| crystal | space group | case | theory | remark | result |
|---|---|---|---|---|---|
| amorphous In-Ga-Zn-O (In:Ga:Zn = 1:3:6) | - | O atom (of a hydroxyl; neighbours Zn at 1.96 Å (which has 4 O), In at 2.03 Å (4 O); H at 0.993 Å; 0.99 Å from the defect) at interstitial H (charge +1; as a hydroxyl; nearest metals Zn at 2.5 Å, Ga at 2.7 Å, In at 2.8 Å, Zn at 3.0 Å and Zn at 3.1 Å) | r²SCAN | not checked against measurements; a learned potential made the glass; without the cell's charged background, about 0.2 eV higher per unit of positive charge; with the core hole its sign may differ | initial-state O 1s binding-energy shift (relative to its element's mean in the defect-free film) 0.23 eV; initial-state O 1s binding-energy shift (relative to the same atom without the defect) 0.59 eV |
| vacant Si site near the interface of Al₂O₃ on 4H-SiC(0001) | - | 4H-SiC(0001) Si face against Al₂O₃, interface 1, 5.9 Å into the 4H-SiC, 4 C nearest neighbours | r²SCAN | one site in one model; the same calculation in HSE06 missed its lab check | transition level above valence band of 4H-SiC (-1/-2) 2.03 eV; transition level above valence band of 4H-SiC (-2/-3) 2.34 eV |
| Si₂N₂O | Cmc2₁, orthorhombic | C-N pair (C_N–N_O), charge -1, spin 1/2, about C1 symmetry, nucleus: Si with 3 N at 1.62 to 1.76 Å and 1 C at 1.82 Å, 1.82 Å from the atom with the most spin | DD-PBE0 on HSE06 geometries | - | net spin on the atom (in its Voronoi cell) -0.001 electrons |
| protonolysis reaction Si(CH₃)₂(NH₂)₂(g) + NH₃(g) → Si(CH₃)(NH₂)₃(g) + CH₄(g) | - | - | PW6B95-D3(BJ)//ωB97X-D3(BJ) | - | reaction enthalpy at 298 K -70.9 kJ/mol |